MS-B86bl predicts that the (010) surface of CeIrSb (Pnma) (6.8 Å film) has an ionisation energy of 3.40 eV. TASK predicts that ZrTaAg (P4/nmm) has a near-Fermi-level density of states (DOS, window half-width ≈ 0.2 eV) of 0.791 states/eV per atom. SevenNet-l3i5 (machine-learned potential) gives W3SeO12 (R-3) a Hill-averaged shear modulus GH of 95.64 GPa, an aggregate Young's modulus Y (VRH) of 202.6 GPa, a maximum zone-centre vibrational frequency of the computational cell of 1055 1/cm, a ΔH_mix relative to WO3 (R-3c) and SeO3 (R-3c) of 11.94 meV/atom, a polycrystalline Poisson's ratio ν (Hill average) of 0.059 and an isotropic aggregate VP of 5.489 km/s. vdW-DF-C09 gives Mg12Zn2InGa3 (P-6) (remark: doubtful: it includes the strain energy of another functional's geometry) a ΔH_mix relative to Mg6ZnGa2 (P-62m) and Mg6ZnIn2 (P-62m) of 0.218 meV/atom.